Calculated properties

Calculations on C26H36Al2Cl6N2 [P-1, no. 2] with HSE06 yield a calculated Eg^dir of 1.93 eV and a calculated energy gap including spin-orbit interaction of 1.91 eV. Calculations on Ca3Fe2Cu2As4 [P2/c, no. 13] with HSE06 yield a calculated electronic band gap of 0.00 eV. With r2SCAN, we obtain for La2Cu3In5 [Ibam, no. 72] an average Bader volume of La of 24.5 Å3, an average Bader volume of Cu of 18.6 Å3 and an average Bader volume of In of 24.5 Å3. Calculations on BaCdPoO [P63mc] with r2SCAN+rVV10 yield a ΔEf of -1.63 eV per atom.